DFT results

When Ge4Se3Te (Pm) (-0.8% uniaxial strain along [010]) is calculated with optPBE-vdW, the hole effective mass (harmonic mean over directions) is 0.452 m0, the strain-induced change in total energy is 0.227 meV/atom and the uniaxial normal stress (compression negative) is -0.320 GPa.